Computed values

bare θ-TaN(0001), ending in Ta, C atom (in C2H5O; bonded to 3 H and C) of reacted EtOH (split into C2H5O (on Ta) and H (on Ta)), coverage 1.12 per nm² by r²SCAN ΔSCF on r²SCAN+rVV10 geometries (remark: its lab check passed, but had no case like this; the surface is metastable, as it has a lower form; other products may be lower) => C 1s core-level binding energy relative to EF (calibrated against one experimental peak) 284.92 eV
monoclinic ZrO2(-111) hydroxylated to 4.5 bridged OH groups/nm², C atom (bonded to 2 H, C and Ga; C-C 1.52 Å, C-Ga 2.03 Å) of intact adsorbed GaEt3, coverage 0.75 per nm² by r²SCAN ΔSCF on r²SCAN+rVV10 geometries (remark: its lab check passed, but had no case like this; a bond of the surface opens) => C 1s BE (vs. E_vac of the adsorbate-free surface, one-point calibration to experiment) 288.34 eV
hydroxylated monoclinic HfO2(-111), with 2.3 terminal OH, 2.3 bridging OH and 2.3 H2O per nm², C atom (in C4H10AlO; bonded to 3 H and C; one of 2 alike) of the adsorbed product of the step O-H* + AlMe2(OiPr) → O-AlMe(OiPr)* + CH4, coverage 0.76 per nm² by PBEsol ΔSCF on r²SCAN+rVV10 geometries (remark: its lab check passed, but had no case like this; the product may have lower forms) => C 1s BE (vs. E_vac of the adsorbate-free surface, one-point calibration to experiment) 289.62 eV
adsorbate-free W(110), C atom (bonded to 3 C and Ru) of intact adsorbed (2,4-dimethylpentadienyl)(ethylcyclopentadienyl)ruthenium, coverage 0.88 per nm² by r²SCAN ΔSCF on r²SCAN+rVV10 geometries (remark: its lab check passed, but had no case like this; partly dissociated, with a bond stretched by over 18%; a charge-transfer final state, so the main line may lie higher) => C 1s core-level binding energy relative to EF (calibrated against one experimental peak) 284.85 eV
α-cristobalite SiO2(101) with 4.9 Q³ silanols/nm², C atom (bonded to 3 H and C; 1.4 Å above the adsorbate-free surface's top heavy atom) of intact adsorbed AlEt2Cl, coverage 0.61 per nm² by HSE06 ΔSCF on r²SCAN+rVV10 geometries (remark: its lab check passed, but had no case like this) => C 1s BE (vs. E_vac of the adsorbate-free surface, one-point calibration to experiment) 289.90 eV
Ge(100)-(2×1) with one OH and one H coadsorbed on each dimer in a non-alternating arrangement along the row, C atom (in C8H24N4Ta; bonded to 3 H and N; one of 8 alike) of the adsorbed product of the step O-H* + Ta(NMe2)5 → O-Ta(NMe2)4* + HNMe2, coverage 0.78 per nm² by r²SCAN ΔSCF on r²SCAN+rVV10 geometries (remark: its lab check passed, but had no case like this; the product may have lower forms) => C 1s BE (vs. E_vac of the adsorbate-free surface, one-point calibration to experiment) 290.21 eV
(NH2 + H)/AlN(10-10) (one Al-NH2 bond per top Al, one N-H bond per top N), C atom (bonded to 3 H and Al; C-Al 2.00 Å; one of 2 alike) of intact adsorbed AlMe3, coverage 1.08 per nm² by HSE06 ΔSCF on r²SCAN+rVV10 geometries (remark: its lab check passed, but had no case like this) => C 1s BE (vs. E_vac of the adsorbate-free surface, one-point calibration to experiment) 287.23 eV
Si0.5Ge0.5(100) with all dimers as OH–Si–Ge–H, alternating in orientation along the row, C atom (in C2H5Zn; bonded to 2 H, C and Zn) of the adsorbed product of the step O-H* + ZnEt2 → O-ZnEt* + C2H6, coverage 0.82 per nm² by HSE06 ΔSCF on r²SCAN+rVV10 geometries (remark: its lab check passed, but had no case like this; one random arrangement of the alloy; the product may have lower forms) => C 1s BE (vs. E_vac of the adsorbate-free surface, one-point calibration to experiment) 288.93 eV
adsorbate-free Ir(111), C atom (bonded to 3 H and N; one of 4 alike) of intact adsorbed Zr(NEtMe)4, coverage 0.63 per nm² by PBEsol ΔSCF on r²SCAN+rVV10 geometries (remark: its lab check passed, but had no case like this) => C 1s core-level binding energy relative to EF (calibrated against one experimental peak) 284.51 eV
β-Si3N4(0001) with 6.0 NH2 and 6.0 NH per nm², C atom (in a molecule with no bond to the surface; bonded to 3 H and C) of intact adsorbed BuOH, coverage 0.67 per nm² by PBEsol ΔSCF on r²SCAN+rVV10 geometries (remark: its lab check passed, but had no case like this) => C 1s BE (vs. E_vac of the adsorbate-free surface, one-point calibration to experiment) 289.17 eV
bare GaN(10-10) surface, C atom (in C8H13Pt; bonded to 3 C, and to N of the surface) of reacted Pt(MeCp)Me3 (split into C8H13Pt (on Ga and N) and CH3 (on Ga)), coverage 1.01 per nm² by HSE06 ΔSCF on r²SCAN+rVV10 geometries (remark: its lab check passed, but had no case like this; other products may be lower) => C 1s BE (vs. E_vac of the adsorbate-free surface, one-point calibration to experiment) 291.69 eV
non-crystalline Al2O3 carrying 7.2 OH per nm² of surface, C atom (bonded to 3 H and C; one of 4 alike) of intact adsorbed Hf(OEt)4, coverage 0.45 per nm² by r²SCAN ΔSCF on r²SCAN+rVV10 geometries (remark: its lab check passed, but had no case like this; one small patch, and a learned potential made the glass; the surface is metastable, as it has a lower form; a bond of the surface opens) => C 1s BE (vs. E_vac of the adsorbate-free surface, one-point calibration to experiment) 289.71 eV
bare a-InGaZnO4, C atom (in a molecule with no bond to the surface; bonded to 2 F and 2 C; one of 4 alike) of intact adsorbed octafluorocyclobutane, coverage 0.86 per nm² by r²SCAN ΔSCF on r²SCAN+rVV10 geometries (remark: its lab check passed, but had no case like this; one small patch, and a learned potential made the glass) => C 1s BE (vs. E_vac of the adsorbate-free surface, one-point calibration to experiment) 296.39 eV
Si(100)-(2×1):H with H–Si–Si–H dimers, C atom (in C5H7CuO2; bonded to 3 H and C; one of 2 alike) of the adsorbed product of the step Si-H* + Cu(acac)2 → Si-Cu(acac)* + Hacac, coverage 0.85 per nm² by HSE06 ΔSCF on r²SCAN+rVV10 geometries (remark: its lab check passed, but had no case like this; the product may have lower forms) => C 1s BE (vs. E_vac of the adsorbate-free surface, one-point calibration to experiment) 289.66 eV
GaAs(100)-(2×2), ending in As dimers with one H each, C atom (in C5H16NSi, which has no bond to the surface; bonded to 3 H and N; one of 2 alike) of reacted SiMe3(NMe2) (turned into C5H16NSi (with H from the slab, with no bond to the surface)), coverage 0.78 per nm² by HSE06 ΔSCF on r²SCAN+rVV10 geometries (remark: its lab check passed, but had no case like this; other products may be lower) => C 1s BE (vs. E_vac of the adsorbate-free surface, one-point calibration to experiment) 291.82 eV
adsorbate-free Cu(111), C atom (bonded to O and Co) of intact adsorbed Co(CO)3(NO), coverage 1.14 per nm² by r²SCAN ΔSCF on r²SCAN+rVV10 geometries (remark: its lab check passed, but had no case like this) => C 1s core-level binding energy relative to EF (calibrated against one experimental peak) 286.31 eV
Ru(0001)-(2×2) with 0.25 ML of O in hcp sites, C atom (in a molecule with no bond to the surface; bonded to 3 H and Si; C-Si 1.86 Å; one of 2 alike) of intact adsorbed SiMe3(OEt), coverage 0.99 per nm² by RPBE ΔSCF on r²SCAN+rVV10 geometries (remark: its lab check passed, but had no case like this; the hole is probably overscreened in this small cell) => C 1s core-level binding energy relative to EF (calibrated against one experimental peak) 284.57 eV
hydroxylated bixbyite In2O3(111), with 3.4 bridging OH per nm², C atom (in C9H21O3Ti; bonded to H, O and 2 C; one of 3 alike) of the adsorbed product of the step O-H* + Ti(OiPr)4 → O-Ti(OiPr)3* + iPrOH, coverage 0.56 per nm² by r²SCAN ΔSCF on r²SCAN+rVV10 geometries (remark: its lab check passed, but had no case like this; the product may have lower forms) => C 1s BE (vs. E_vac of the adsorbate-free surface, one-point calibration to experiment) 290.82 eV